With r²SCAN+rVV10, we obtain for orthorhombic NbW₃S₈ [Pmm2] a hyperbolic bandwidth of 0.16 eV and a mean interband ε″ (800–2500 nm) of 2.5.
With r²SCAN, we obtain for trigonal PdAuGe₂ [P-3m1] a hyperbolic bandwidth of 0.00 eV and a mean interband ε″ (800–2500 nm) of 42.
Calculations on orthorhombic Sc₅PdPt₂ [Pbam] with r²SCAN yield a hyperbolic bandwidth of 0.00 eV and a mean interband ε″ (800–2500 nm) of 36.
With r²SCAN, we obtain for Rh2PdZn3 [Cmmm] a hyperbolic bandwidth of 0.00 eV and a mean interband ε″ (800–2500 nm) of 20.